First-principles data

formula & space group & method & volume [Å³/atom] \\
\hline
tetragonal CaCuAsN & P4/nmm & HSE03 & 15.8 \\